First-principles data

According to PBE+D3(BJ), a sheet of Ta2PdSe6 in C2/m (1 layer) has a mean distance to the nearest neighbour of 2.535 Å, a height between the outermost atoms of 3.940 Å, a lattice constant a of 3.362 Å and a lattice constant b of 18.87 Å.

At the DFT-PBEsol level, the (11$\bar{2}$0) face of ordered W$_{0.5}$Mo$_{0.5}$N in P3m1 (8.7 Å film) shows a mean distance to the nearest neighbour of 1.981 Å, a distance between the film's outermost nuclei of 7.588 Å and a shortest distance between two atoms of 1.926 Å.

According to DFT-PBE, the (100) face of zirconia in Pca2$_1$ (8.0 Å film) has a mean distance to the nearest neighbour of 2.011 Å, a distance between the film's outermost nuclei of 7.369 Å and a shortest distance between two atoms of 1.981 Å.

According to DFT-PBE, the (010) surface of W3Mo in Cmmm (4.5 Å film) has a mean distance to the nearest neighbour of 2.595 Å, a distance between the film's outermost nuclei of 2.118 Å and a shortest distance between two atoms of 2.544 Å.

At the DFT-PBE level, the (110) face of HfTiGe$_2$Si$_2$ in F222 (6.6 Å film) shows a mean distance to the nearest neighbour of 2.513 Å, a distance between the film's outermost nuclei of 6.190 Å and a shortest distance between two atoms of 2.435 Å.

At the r²SCAN+D3(BJ) level, a two-dimensional (2D) nanosheet of SiSSe in P3m1 (2 layers) shows a mean distance to the nearest neighbour of 2.368 Å, a height between the outermost atoms of 8.757 Å and a mean spacing of the layers of 6.025 Å.

At the PBE+D3(BJ) level, a two-dimensional (2D) nanosheet of vanadium(III) oxychloride in Pmmn (1 layer) shows a mean distance to the nearest neighbour of 2.081 Å, a height between the outermost atoms of 5.183 Å, a lattice constant a of 3.323 Å and a lattice constant b of 3.734 Å.

According to PBE+D3(BJ), a two-dimensional (2D) nanosheet of 1T-platinum diselenide (3 layers) has a mean distance to the nearest neighbour of 2.520 Å, a height between the outermost atoms of 12.41 Å and a mean spacing of the layers of 4.900 Å.

At the DFT-PBEsol level, the (10$\bar{1}$0) face of MnCoS$_2$ in P$\bar{3}$m1 (5.7 Å film) shows a mean distance to the nearest neighbour of 2.223 Å, a distance between the film's outermost nuclei of 4.542 Å and a shortest distance between two atoms of 2.185 Å.

At the DFT (r2SCAN) level, the (111) face of L12 Cu$_3$Au (8.6 Å film) shows a mean distance to the nearest neighbour of 2.587 Å, a distance between the film's outermost nuclei of 6.559 Å and a shortest distance between two atoms of 2.556 Å.

At the DFT-PBEsol level, the (010) face of In$_4$P$_2$AsSb in Cm (4.3 Å film) shows a mean distance to the nearest neighbour of 2.545 Å, a distance between the film's outermost nuclei of 3.351 Å and a shortest distance between two atoms of 2.488 Å.

According to DFT-PBEsol, the (100) surface of Cu2Sb in P4/nmm (7.9 Å film) has a mean distance to the nearest neighbour of 2.521 Å, a distance between the film's outermost nuclei of 6.100 Å and a shortest distance between two atoms of 2.462 Å.

According to DFT-PBEsol, the (100) face of perovskite magnesium metagermanate in Pnma (5.1 Å film) has a mean distance to the nearest neighbour of 1.867 Å, a distance between the film's outermost nuclei of 4.470 Å and a shortest distance between two atoms of 1.781 Å.

At the DFT-PBEsol level, the (110) face of cubic aluminum nitride in F$\bar{4}$3m (4.6 Å film) shows a mean distance to the nearest neighbour of 1.823 Å, a distance between the film's outermost nuclei of 3.099 Å and a shortest distance between two atoms of 1.791 Å.

At the DFT-PBEsol level, the (101) face of PtCuAl$_4$ in P4/mmm (10.1 Å film) shows a mean distance to the nearest neighbour of 2.471 Å, a distance between the film's outermost nuclei of 7.894 Å and a shortest distance between two atoms of 2.442 Å.

At the DFT (r2SCAN) level, the (101) face of RbInTe$_2$ in I4/mcm (11.3 Å film) shows a mean distance to the nearest neighbour of 2.989 Å, a distance between the film's outermost nuclei of 9.896 Å and a shortest distance between two atoms of 2.633 Å.

According to DFT-PBEsol, the (11$\bar{2}$0) face of wurtzite cadmium telluride in P6$_3$mc (11.5 Å film) has a mean distance to the nearest neighbour of 2.770 Å, a distance between the film's outermost nuclei of 9.534 Å and a shortest distance between two atoms of 2.736 Å.

According to PBE+D3(BJ), a two-dimensional (2D) nanosheet of AlB$_3$N$_2$P$_2$ in Cm (1 layer) has a mean distance to the nearest neighbour of 1.615 Å, a height between the outermost atoms of 3.396 Å, a lattice constant a of 3.050 Å and a lattice constant b of 5.226 Å.

According to DFT-PBEsol, the (001) face of yttrium phosphide in Fm$\bar{3}$m (11.2 Å film) has a mean distance to the nearest neighbour of 2.764 Å, a distance between the film's outermost nuclei of 8.501 Å and a shortest distance between two atoms of 2.727 Å.

At the DFT-PBE level, the (001) face of Ni$_3$In$_2$Bi$_2$ in C2/m (15.7 Å film) shows a mean distance to the nearest neighbour of 2.627 Å, a distance between the film's outermost nuclei of 13.47 Å and a shortest distance between two atoms of 2.603 Å.

According to DFT-PBEsol, the (001) face of SrMgO$_2$ in Pnma (5.4 Å film) has a mean distance to the nearest neighbour of 2.020 Å, a distance between the film's outermost nuclei of 4.202 Å and a shortest distance between two atoms of 1.875 Å.

At the DFT (LDA) level, the (11$\bar{2}$0) face of Sr$_2$CaF$_6$ in P$\bar{3}$m1 (5.9 Å film) shows a mean distance to the nearest neighbour of 2.318 Å, a distance between the film's outermost nuclei of 3.957 Å and a shortest distance between two atoms of 2.213 Å.

At the DFT-PBE level, the (010) face of MoPt2-type VNi$_2$ (5.3 Å film) shows a mean distance to the nearest neighbour of 2.491 Å, a distance between the film's outermost nuclei of 3.519 Å and a shortest distance between two atoms of 2.473 Å.

According to DFT-PBEsol, the (110) face of zincblende indium antimonide (11.6 Å film) has a mean distance to the nearest neighbour of 2.803 Å, a distance between the film's outermost nuclei of 9.758 Å and a shortest distance between two atoms of 2.785 Å.